| formula | space group | functional | remark | hole effective mass (harmonic mean over directions) [m_e] | maximum spin magnetic moment on a single atom [μ_B] |
|---|---|---|---|---|---|
| MnGeO4 | Cmmm | LAK | not the ground state | 1.592 | 2.837 |